Simulation summary

## ZrNi5 (Cmmm), +1.6% uniaxial strain along [010], other dimensions held
EAM (force field) results
remark: without LO-TO splitting
highest phonon wavenumber at q = 0 (without LO–TO splitting): 307 cm-1

## trigonal SrBi2O6 (P-31m), P = 6 GPa
DFT-PBEsol results
remark: without LO-TO splitting
highest phonon wavenumber at q = 0 (without LO–TO splitting): 594 cm-1

## ε-Au3In, -1.5% equibiaxial strain in (001)
DFT-PBEsol results
remark: without LO-TO splitting
highest phonon wavenumber at q = 0 (without LO–TO splitting): 167 cm-1

## tetragonal K3O4Cl (I4/mmm)
DFT (r2SCAN) results
remark: without LO-TO splitting
highest phonon wavenumber at q = 0 (without LO–TO splitting): 1221 cm-1